{"compound": "Al5As2P2Sb", "space_group": "Imm2", "method": "r2SCAN meta-GGA", "ΔE_f [eV per atom]": -0.57}
{"compound": "CdHfO3", "space_group": "Pnma", "method": "r2SCAN meta-GGA", "ΔE_f [eV per atom]": -2.85}
{"compound": "monoclinic AsIn6N2PSb2", "space_group": "Cm", "method": "PET-OMAD-S (machine-learned potential)", "ΔE_f [eV per atom]": 0.15}
{"compound": "orthorhombic Co2Si3TiZr2", "space_group": "Cmc2_1", "method": "BEEF-vdW", "remark": "doubtful: it includes the strain energy of another functional's geometry", "ΔE_f [eV per atom]": -0.80}